Computed values

Formula & System & Functional & Remark & Result \\
\hline
acidic hydrolysis of Si(OSiH$_3$)$_2$(OH)-NHSiH$_3$ (a SiON cluster model) at the Si-N bond by H$_3$O⁺ in aqueous solution & 3 additional explicit H₂O, etchant at 1 mol L⁻¹, associative reaction path & ωB97M-V/C-PCM//B3LYP-D4 & this method missed its lab check; the change with temperature is unreliable; ωB97M-V's Si-N barriers are far below those from measured etch rates & base-10 logarithm of the per-bond Eyring rate in s⁻¹ at 80 °C and an etchant concentration of 1 mol L⁻¹ 4.7; base-10 logarithm of the per-bond Eyring rate in s⁻¹ at 160 °C and an etchant concentration of 1 mol L⁻¹ 4.3 \\
zinc–oxygen bond breaking in Zn(OH)(H$_2$O)$_2$–OZn(OH)(H$_2$O)$_2$ on reaction with HF in water (cluster model of an oxide of indium, gallium, zinc or tin, for example IGZO or ITO) & microsolvated by 3 extra waters, 1 mol/L etchant, metal binds the entering ligand first & r2SCAN-D4/SMD//B3LYP-D4 & this method missed its lab check; the change with temperature is unreliable; the metal has fewer neighbors than in many solids, so may react far more easily than its film; the metal may hold too few waters; ωB97M-V's barriers on metals are below measured ones; forms with a further bridge, which can be much lower, were left out & base-10 logarithm of the per-bond Eyring rate in s⁻¹ at 80 °C and an etchant concentration of 1 mol L⁻¹ 8.4 \\
aqueous oxidation of the Si-Si bond of Si(OH)3-SiH3 (a cluster model of silicon) by H2O2 with F⁻ & 3 additional explicit water molecules, 1 M preassociated etchant, stepwise oxidation & LC-ωPBE-D3(BJ)/SMD//B3LYP-D4 & this method missed its lab check; the change with temperature is unreliable & per-bond log10 TST rate (rate in s⁻¹) for 1 M preassociated etchant at T = 80 °C -4.0 \\
the aqueous cleavage of the Si-N bond of SiF3-NHSiH3 (a cluster model of silicon nitride) by OH⁻ & 3 further explicit waters, etchant at 1 mol/L, associative path & PBE0-D3(BJ)/SMD//B3LYP-D4 & this method missed its lab check; the change with temperature is unreliable; ωB97M-V's Si-N barriers are far below those from measured etch rates & base-10 logarithm of the per-bond Eyring rate in s⁻¹ at 80 °C and an etchant concentration of 1 mol L⁻¹ 4.7 \\
aqueous cleavage of the Ge-H bond of GeH(GeH3)2-H (a cluster model of germanium) by HO2⁻ (keeping its O-O bond) & extra explicit H2O: 3, etchant: 1 mol/L, pathway: direct, no adduct & r2SCAN-D4/SMD//B3LYP-D4 & this method missed its lab check; the change with temperature is unreliable; ωB97M-V's barriers for Ge and SiGe are far above those from measured etch rates & base-10 logarithm of the per-bond Eyring rate in s⁻¹ at 80 °C and an etchant concentration of 1 mol L⁻¹ -4.2 \\
the aqueous cleavage of the Si-O bond of Si(CH3)3-OSi(CH3)3 by acid hydrolysis with H3O⁺ & 3 further explicit waters, etchant at 1 mol/L, direct path with no adduct & PBE0-D3(BJ)/SMD//B3LYP-D4 & this method missed its lab check; the change with temperature is unreliable; a structure keeps a stray imaginary mode; probably too high, as the hydronium must stay beside the bond & base-10 logarithm of the per-bond Eyring rate in s⁻¹ at 80 °C and an etchant concentration of 1 mol L⁻¹ -2.0; base-10 logarithm of the per-bond Eyring rate in s⁻¹ at 160 °C and an etchant concentration of 1 mol L⁻¹ -0.7 \\
aqueous cleavage of the Si-N bond of SiF3-N(SiH3)2 (a cluster model of silicon nitride) by water (helped by NH4⁺) & 3 additional explicit H₂O, etchant at 1 mol L⁻¹, associative reaction path & ωB97M-V/C-PCM//B3LYP-D4 & this method missed its lab check; the change with temperature is unreliable; ωB97M-V's Si-N barriers are far below those from measured etch rates & base-10 logarithm of the per-bond Eyring rate in s⁻¹ at 80 °C and an etchant concentration of 1 mol L⁻¹ 3.0 \\
aqueous-phase H$_2$O$_2$ oxidation of the Si(SiH$_3$)$_2$F-SiH$_3$ cluster model of Si at its Si-Si bond & multistep oxidation in 1 M etchant with 3 extra explicit solvent waters & r2SCAN-D4/SMD//B3LYP-D4 & this method missed its lab check; the change with temperature is unreliable & base-10 logarithm of the per-bond Eyring rate in s⁻¹ at 80 °C and an etchant concentration of 1 mol L⁻¹ 5.3 \\
aqueous-phase Si-N cleavage by HF + HCl in Si(NHSiH$_3$)$_2$F-NHSiH$_3$ (SiN cluster model) & 3 more waters included explicitly, 1 mol dm⁻³ etchant with its components already associated, proceeds associatively & LC-ωPBE-D3(BJ)/SMD//B3LYP-D4 & this method missed its lab check; the change with temperature is unreliable; ωB97M-V's Si-N barriers are far below those from measured etch rates & per-bond log10 TST rate (rate in s⁻¹) for 1 M preassociated etchant at T = 80 °C 5.7 \\
the aqueous cleavage of the Si-Ge bond of SiH2F-GeH3 (a cluster model of SiGe) by HF2⁻ & 3 further explicit waters, etchant at 1 mol/L, associative path & LC-ωPBE-D3(BJ)/SMD//B3LYP-D4 & this method missed its lab check; the change with temperature is unreliable; ωB97M-V's barriers for Ge and SiGe are far above those from measured etch rates & base-10 logarithm of the per-bond Eyring rate in s⁻¹ at 80 °C and an etchant concentration of 1 mol L⁻¹ 1.4 \\
Si(OH)$_3$-OB(OH)$_2$ + OH⁻ reaction in water (Si–O cleavage, borosilicate glass cluster model) & 3 additional explicit H₂O, etchant at 1 mol L⁻¹, associative reaction path & DLPNO-CCSD(T)/CBS//B3LYP-D4 plus ωB97M-V/SMD solvation & this method missed its lab check; the change with temperature is unreliable & base-10 logarithm of the per-bond Eyring rate in s⁻¹ at 80 °C and an etchant concentration of 1 mol L⁻¹ 3.9 \\
breaking of the Si-C bond by H2O attack on SiF$_3$-CH$_3$ (a molecular model of low-k organosilicate) in aqueous media & microsolvated by 3 additional waters, in pure water, associative channel & LC-ωPBE-D3(BJ)/SMD//B3LYP-D4 & this method missed its lab check; the change with temperature is unreliable & log10 of the reaction rate per bond in 1/s from the Eyring equation for pure water at 80 °C -10.6; log10 of the reaction rate per bond in 1/s from the Eyring equation for pure water at 160 °C -7.8 \\
oxidation of the Si–Ge bond in the SiGe cluster model Si(GeH$_3$)(OH)$_2$-GeH$_3$ by ClO⁻ in water & multistep oxidation in 1 M etchant with 3 extra explicit solvent waters & r2SCAN-D4/SMD//B3LYP-D4 & this method missed its lab check; the change with temperature is unreliable; ωB97M-V's barriers for Ge and SiGe are far above those from measured etch rates & base-10 logarithm of the per-bond Eyring rate in s⁻¹ at 80 °C and an etchant concentration of 1 mol L⁻¹ 5.6 \\
wet-chemical scission of the hafnium silicate model compound Hf(OH)$_3$–OSi(OH)$_3$ at its Hf–O linkage by HF combined with H$_3$O⁺ in aqueous medium & extra explicit H2O: 3, etchant: 1 mol/L, preassociated, pathway: metal binds incoming ligand first & ωB97M-V/C-PCM//B3LYP-D4 & this method missed its lab check; the change with temperature is unreliable; the metal has fewer neighbors than in many solids, so may react far more easily than its film; the metal may hold too few waters; ωB97M-V's barriers on metals are below measured ones; forms with a further bridge, which can be much lower, were left out & per-bond log10 TST rate (rate in s⁻¹) for 1 M preassociated etchant at T = 80 °C 1.2 \\
wet-etch step in which aqueous HF$_2$⁻ breaks the Si-Ge bond of the SiGe cluster model Si(GeH$_3$)F$_2$-GeH$_3$ & 3 additional explicit H₂O, etchant at 1 mol L⁻¹, associative reaction path & r2SCAN-D4/SMD//B3LYP-D4 & this method missed its lab check; the change with temperature is unreliable; B3LYP-D4 and ωB97M-V disagree, so the saddle may be misplaced; ωB97M-V's barriers for Ge and SiGe are far above those from measured etch rates & base-10 logarithm of the per-bond Eyring rate in s⁻¹ at 80 °C and an etchant concentration of 1 mol L⁻¹ 6.7 \\
cleavage of the Si-N bond in Si(NHSiH$_3$)$_2$F-NHSiH$_3$ (Si3N4 cluster model) by aqueous HF in the presence of acetic acid & 3 more waters included explicitly, 1 mol dm⁻³ etchant with its components already associated, proceeds associatively & r2SCAN-D4/SMD//B3LYP-D4 & this method missed its lab check; the change with temperature is unreliable; ωB97M-V's Si-N barriers are far below those from measured etch rates & per-bond log10 TST rate (rate in s⁻¹) for 1 M preassociated etchant at T = 80 °C 5.7 \\